Calculated properties

Cs2CdSe3(211) surface in Cc, No. 9
functional: r2SCAN+rVV10
surface energy per unit area: 0.3 J m-2

CrWF6(10-14) surface in R32, No. 155
functional: r2SCAN+U
remark: may be polar
surface energy per unit area: 0.9 J m-2

TiO2 in C2/c, (001) surface
functional: r2SCAN
remark: perhaps lowered by a distortion
surface energy per unit area: 1.0 J m-2
experiment: TiO2 (rutile, P42/mnm): mean surface energy = 2.2 J/m² (surface enthalpy)

Li2MgZnP2(100) surface in P-4m2, No. 115
functional: r2SCAN
surface energy per unit area: 0.7 J m-2

Tl4SnS4(201) surface in P2/m, No. 10
functional: r2SCAN+rVV10
surface energy per unit area: 0.2 J m-2

Mg2NbN3 in Cc, (111) surface
functional: r2SCAN
surface energy per unit area: 1.8 J m-2

rock-salt ScN(100) surface in Fm-3m, No. 225
functional: r2SCAN
surface energy per unit area: 1.4 J m-2

LaCr2Th2N6(102) surface in I4/mmm, No. 139
functional: PBEsol
surface energy per unit area: 1.5 J m-2